DFT results

Task: estimate the ωB97M-V//ωB97X-D3(BJ) result for the gas-phase dissociative electron attachment e⁻ + TeMe(NHMe) → TeMe + NHMe⁻ (remark: not checked against measurements).
Answer: thermochemical threshold at 0 K 1.51 eV

Task: estimate the a mean-field microkinetic model on optB88-vdW//rev-vdW-DF2 (worse than guessing on published processes) result for thermal atomic layer deposition of rhodium on Rh(111) from dicarbonyl(ethylcyclopentadienyl)rhodium with O3 as the co-reactant (doses: 10 Pa for 2 s then 100 Pa for 10 s, with 5 s purges) (remark: this model missed its lab check; the model has no sink for the precursor's carbon, so any that stays limits growth; self-limited growth).
Answer: net growth per cycle of rhodium at a deposition temperature of 300 °C 16 atoms/nm²

Q: What does RPBE on rescaled rev-vdW-DF2 geometries give for the O_Nb defect 1.2 Å beneath the Si-terminated (10-12) surface of NbSi2 (O displaced from the lattice site after relaxation) (remark: the same calculation in rev-vdW-DF2 missed its lab check on pure metals)?
A: The formation energy of substitutional O on the Nb site relative to H2O(g) − H2(g) and Nb(s) is 1.90 eV and the segregation energy relative to the equivalent site 4.1 Å below the surface (negative if this site is favored) is -2.60 eV.

Task: estimate the detailed balance with unit sticking on rev-vdW-DF2 result for AlH2Cl on Al/Ir-terminated IrAl(110) (remark: this method missed its lab check on binding energies; a bond is so stretched that an adsorbate may be little more than its pieces).
Answer: log10 k_des(200 °C) in s⁻¹ -21.0, log10 k_des(300 °C) in s⁻¹ -14.5 and log10 k_des(400 °C) in s⁻¹ -10.0